We ran r²SCAN on the O_N defect (next to 2 Al, 1 Ga and 1 In) in Al₃GaInN₅ (Cm, #8) (1 out of 15) and found that its unit-cell parameter a is 10.65 Å, its lattice parameter b is 3.184 Å, its c is 7.864 Å, its average bond length at the dopant site (4 nearest neighbors) is 2.052 Å and its change in average atomic volume is 0.855 %. We ran r²SCAN on a Mn substitutional on Co in hexagonal PdCoGe (palladium cobalt germanide) (P$\bar{6}$2m, No. 189) (1 in 9) (remark: not the ground state; doubtful: the cells may differ in a second way, such as a distortion that only some of them made, so their differences needn't come from the stated change) and found that its substitution energy is -1.18 eV. We ran r²SCAN on MgZr3O (Pm-3m) and found that its unit-cell parameter a is 4.505 Å. We ran HSE06 on a neutral vacant Zn site (12-fold site) in monoclinic Au$_2$Zn$_2$Al intermetallic (P2/c, No. 13) (30-atom cell) and found that its density of states within about 0.4 eV of the Fermi energy is 0.275 states/eV per atom.